DFT results

According to DD-PBE0 on HSE06 geometries, the F_C–V_Si center in 4H-silicon carbide [P63mc] (4H polytype, charge -2, spin 1/2, on the hexagonal site of Si and the quasi-cubic site of C, about C1 symmetry, nucleus: C with 4 Si at 1.88 to 1.92 Å, 2.91 Å from the atom with the most spin) has an isotropic ¹³C hyperfine coupling a of 18.2 MHz, an axial ¹³C hyperfine coupling b (A∥ = a + 2b) of 3.75 MHz and a net spin on the atom (in its Voronoi cell) of 0.035 electrons.